Calculated properties

Calculations on CaCoGe<sub>2</sub> (space group Cmcm) with r²SCAN yield a states at the Fermi level per eV per atom of its element (Ca 3d) of 0.25, a states at the Fermi level per eV per atom of its element (Co 3d) of 0.96, a states at the Fermi level per eV per atom of its element (Ge 4s) of 0.049 and a states at the Fermi level per eV per atom of its element (Ge 4p) of 0.28.
With r²SCAN, we obtain for Ba<sub>5</sub>AgAu<sub>4</sub> (space group P4/mmm) a states at the Fermi level per eV per atom of its element (Ba 5d) of 1.14, a states at the Fermi level per eV per atom of its element (Ag 4d) of 0.037 and a states at the Fermi level per eV per atom of its element (Au 5d) of 0.057.
Calculations on V<sub>2</sub>Ru<sub>3</sub>Pt (space group I4<sub>1</sub>/amd) with r²SCAN yield a states at the Fermi level per eV per atom of its element (V 3d) of 1.26, a states at the Fermi level per eV per atom of its element (Ru 4d) of 1.09 and a states at the Fermi level per eV per atom of its element (Pt 5d) of 0.52.
With r²SCAN, we obtain for ScRhGe (space group P-62m) a states at the Fermi level per eV per atom of its element (Sc 3d) of 0.34, a states at the Fermi level per eV per atom of its element (Rh 4d) of 0.38, a states at the Fermi level per eV per atom of its element (Ge 4s) of 0.019 and a states at the Fermi level per eV per atom of its element (Ge 4p) of 0.21.
Calculations on Sc6Fe (space group Pnma) with r²SCAN yield a states at the Fermi level per eV per atom of its element (Sc 3d) of 0.72 and a states at the Fermi level per eV per atom of its element (Fe 3d) of 0.28.
Calculations on SrIrGa<sub>5</sub> (space group P4/mmm) with r²SCAN yield a states at the Fermi level per eV per atom of its element (Sr 4d) of 0.30, a states at the Fermi level per eV per atom of its element (Ir 5d) of 0.29, a states at the Fermi level per eV per atom of its element (Ga 4s) of 0.037 and a states at the Fermi level per eV per atom of its element (Ga 4p) of 0.23.
With r²SCAN, we obtain for Ti<sub>2</sub>Ni<sub>2</sub>Ga (space group P4/mbm) a states at the Fermi level per eV per atom of its element (Ti 3d) of 0.69, a states at the Fermi level per eV per atom of its element (Ni 3d) of 0.30, a states at the Fermi level per eV per atom of its element (Ga 4s) of 0.016 and a states at the Fermi level per eV per atom of its element (Ga 4p) of 0.24.
Calculations on SrCaPt<sub>8</sub>B<sub>2</sub> (space group P6/mmm) with r²SCAN yield a states at the Fermi level per eV per atom of its element (Sr 4d) of 0.14, a states at the Fermi level per eV per atom of its element (Ca 3d) of 0.077, a states at the Fermi level per eV per atom of its element (Pt 5d) of 0.49 and a states at the Fermi level per eV per atom of its element (B 2p) of 0.18.